compound & symmetry & functional & remark & formation energy [eV per atom] \\
\hline
Pt$_3$Ir$_2$Al & Cmmm, orthorhombic & SG4 & - & -0.26 \\
Ba$_2$Al$_2$O$_5$ & Immm, orthorhombic & r2SCAN+rVV10 & doubtful: it includes the strain energy of another functional's geometry & -2.92 \\